SrCu4Si3 (101) in P4/mmm by r²SCAN => work function φ 2.95 eV
NaV3O8 in P21/m by r²SCAN+rVV10 => LTC in the direction of easiest heat flow at room temperature from the phonon Boltzmann equation at the r2SCAN level 6.24 W/(m K)
Sc4AlN3 in P63/mmc by r²SCAN => heat of formation -1.73 eV atom⁻¹
LaSiH in Cmcm by r²SCAN => thermal-conductivity-weighted median phonon mean free path at room temperature from r2SCAN BTE calculations 79.8 nm, Γ_4ph/Γ_total of heat-carrying phonons at room temperature (r2SCAN, BTE) 5.2 %